First-principles data

1. barium oxide (Ba₃O) (P6₃/mcm, hexagonal), (112̄0)-oriented surface: r2SCAN+rVV10 surface energy 0.36 J m-2
2. La-Cu-In compound La₂Cu₂In (P4/mbm, tetragonal): DFT-r2SCAN ΔE_f -0.37 eV atom⁻¹
3. SrCaZn2O4 (P21/c), temperature: 300, mass of: Ca, mass: 173.0: Boltzmann equation in r2SCAN, with Ca's mass set to 173 average lattice thermal conductivity at room temperature (BTE, r2SCAN) with the atomic mass of one element changed 2.08 W/mK, largest principal value of the r2SCAN BTE lattice thermal conductivity tensor at room temperature with the mass of one element artificially altered 2.50 W/mK, r2SCAN BTE phonon thermal conductivity κ_ph in the direction of poorest heat conduction at room temperature, with one element assigned a different mass 1.77 W/mK, lattice thermal conductivity anisotropy κ_max/κ_min at room temperature with one element's mass changed (BTE, r2SCAN) 1.42, orientationally averaged lattice thermal conductivity κ_l at room temperature with monoisotopic elements and mass substitution on one species (Peierls–Boltzmann equation, r2SCAN) 2.09 W/mK, mean relative phonon linewidth at room temperature (BTE, r2SCAN, one element's mass changed) 4.12 %
4. TlIn3Te4 (I422): DFT-r2SCAN calculated band gap 0.54 eV